DFT results

[r²SCAN] As, ultrathin sheet: CBM depth below vacuum = 3.84 eV
[optB88-vdW] ordered Ge0.5Sn0.5S2, ultrathin sheet: CBM depth below vacuum = 5.80 eV